| Compound | Space group | Case | Method | Remark | Result |
|---|---|---|---|---|---|
| ordered GaP0.25As0.5Sb0.25 | Pmm2, #25 | - | MS1 | doubtful | hole eff. mass (directional harmonic avg.) 0.276 m0 |
| CuNbO3 | C2/m | +2% biaxial strain in the (001) plane, other dimensions held | r2SCAN meta-GGA | - | elastic strain energy 4.429 meV atom⁻¹; average of the two in-plane principal stresses (tension taken as positive) 2.609 GPa |
| Hg2Zn4TeSSe4 | C2, #5 | under +2.4% shear between [100] and [010] | DFT (PBEsol) | without LO-TO splitting | highest Γ-point phonon frequency 291 1/cm |
| SnGeSi | P3m1, #156 | (0001) plane strained biaxially by +2% | GFN1-xTB (tight binding) | - | lowest ω_opt(Γ) (< 0 if imaginary) 32.14 1/cm |
| Lu2SSe2 | Immm, #71 | - | DFT (PBEsol) | - | polycrystalline shear wave velocity 2.114 km/s; θD from elastic constants 238.4 K |
| FePd5 | P-62m, #189 | - | DFT (PBEsol) | doubtful: two programs disagree under PBEsol | magnetization M 0.81 μ_B/atom |
| SbPO4 | Cmcm, #63 | - | BLYP | doubtful: it includes the strain energy of another functional's geometry | E_f -1.79 eV/atom |
| ordered CsZnAs0.25P0.75 | Imm2, #44 | - | DD-r2SCANH+SOC | - | computed band gap Eg 1.27 eV |
| Mg3RhGa2 | Immm | +2% uniaxial strain along [100], other dimensions held | r2SCAN meta-GGA | - | lowest ω_opt(Γ) (< 0 if imaginary) 84.41 1/cm |
| ordered BaS0.5Se0.5 | R-3m, #166 | - | DFT (PBEsol) | - | cell volume per atom 33.6 Å^3/atom |
| K2FeGeTe4 | I-42m | +1% uniaxial strain along [001], other dimensions held | M06-SX | doubtful: the cell isn't fully relaxed | largest on-site spin moment 3.647 μB; elastic strain energy 0.907 meV atom⁻¹; σ (uniaxial, tension positive) 0.710 GPa |
| CaScB4 | P6/mmm, #191 | - | PET-OMat-S (machine-learned potential) | - | C44 114.6 GPa; Poisson's ratio (Voigt–Reuss–Hill average) 0.132; longitudinal wave velocity of the polycrystalline aggregate 10.15 km/s; polycrystalline shear wave velocity 6.608 km/s; θD from elastic constants 966.6 K |
| α-Ti | P63/mmc, #194 | (10-10) plane strained biaxially by +1.2% | HSE06 hybrid DFT | without LO-TO splitting | highest Γ-point phonon frequency 179 1/cm |
| Pd2Pt3Ag4 | Fmm2, #42 | - | EAM (force field) | - | polycrystalline shear wave velocity 1.822 km/s; θD from elastic constants 246.1 K |
| Ru3RhSn8 | P422 | +1% biaxial strain in the (100) plane | AM05 | - | average DOS within approximately ±0.4 eV of the Fermi level 0.574 states/eV per atom |
| TlCuAgInCl6 | R3, #146 | - | r2SCAN meta-GGA | - | CBM effective mass 0.56 m0 |
| YTlSSe | P-6m2, #187 | ε_[0001] = -2.4%, uniaxial | r2SCAN meta-GGA | - | lowest ω_opt(Γ) (< 0 if imaginary) 35.97 1/cm; mean high-frequency relative permittivity 6.944; static refractive index n(0) averaged over directions 2.635; birefringence Δn (ne − no) 0.103 |
| CuSi2P3 | Imm2, #44 | under an applied pressure of 12 GPa | r2SCAN meta-GGA | - | cell length a 3.573 Å; lattice constant b 10.70 Å; cell length c 5.093 Å; ρ 3.626 g/cc; ⟨dNN⟩ 2.169 Å; distance from copper to the closest atom in its first coordination shell 2.183 Å |
| MnAlSi | Pnma, #62 | - | PET-OMat-S (machine-learned potential) | - | cell volume per atom 12.1 Å^3/atom |
| Li4BaAs2 | R-3m, #166 | - | mBJ | - | CBM effective mass 0.51 m0 |
| CeOHI | R-3m | - | r2SCAN+D3(BJ) | without LO-TO splitting | highest Γ-point phonon frequency 1103 1/cm |
| CrRh4CuGa2 | P4/mmm, #123 | under an applied pressure of 5 GPa | PET-OMat-S (machine-learned potential) | - | cell volume per atom 13.3 Å^3/atom |
| InGa2AlP4 | P-42m | - | DFT (PBEsol) | - | static k value 12.6 |
| CuCrO2 | Cmcm, #63 | ε_[100] = -1.5%, uniaxial | PET-OMat-S (machine-learned potential) | - | maximum zone-centre vibrational frequency of the computational cell 732.3 1/cm |